Simulation summary

Q: What does DFT-HSE06 give for SrPbScBiO6 (R3) (remark: doubtful: the cell and its end members may not have kept one structure)?
A: The energy of mixing ΔE_mix (reference states: Sr2ScBiO6 and Pb2ScBiO6, both in space group R-3) is -3.323 meV/atom.